Calculated properties

Formula; Symmetry; Case; Theory; Result
ZrTiN2; P-6m2, no. 187; (11-20)-oriented surface, thickness t = 6.2 Å; GGA-PBE; "⟨d_NN⟩ 2.048 Å; film thickness measured between the outermost atomic centers 4.726 Å; separation of the closest pair of atoms 1.972 Å"
NaI; Fm-3m, no. 225; (110)-oriented surface, thickness t = 11.3 Å; GGA-PBEsol; "⟨d_NN⟩ 3.127 Å; film thickness measured between the outermost atomic centers 9.141 Å; separation of the closest pair of atoms 3.067 Å"
ZrN; P6_3/mmc, no. 194; (10-10)-oriented surface, thickness t = 11.0 Å; GGA-PBEsol; "⟨d_NN⟩ 2.241 Å; film thickness measured between the outermost atomic centers 9.480 Å; separation of the closest pair of atoms 2.169 Å"
GaAl2As3; Imm2, no. 44; (010)-oriented surface, thickness t = 18.3 Å; r²SCAN; "⟨d_NN⟩ 2.445 Å; film thickness measured between the outermost atomic centers 16.52 Å; separation of the closest pair of atoms 2.419 Å"
NbWTe4; Pmn21; sheet, 1 layer; PBE+D3(BJ); "⟨d_NN⟩ 2.770 Å; vertical distance between the top and bottom atoms 4.286 Å; unit-cell edge length a 3.309 Å; unit-cell edge length b 6.483 Å"
Al4P2AsSb; Cm, no. 8; (010)-oriented surface, thickness t = 10.1 Å; GGA-PBE; "⟨d_NN⟩ 2.412 Å; film thickness measured between the outermost atomic centers 9.187 Å; separation of the closest pair of atoms 2.329 Å"
SrSbSe3; R-3, no. 148; ultrathin sheet, 2 layers thick; PBE+D3(BJ); "⟨d_NN⟩ 2.637 Å; vertical distance between the top and bottom atoms 10.97 Å; mean interlayer distance 7.081 Å"
Ni3Sb4; C2/m, no. 12; (001)-oriented surface, thickness t = 15.7 Å; GGA-PBEsol; "⟨d_NN⟩ 2.541 Å; film thickness measured between the outermost atomic centers 13.69 Å; separation of the closest pair of atoms 2.415 Å"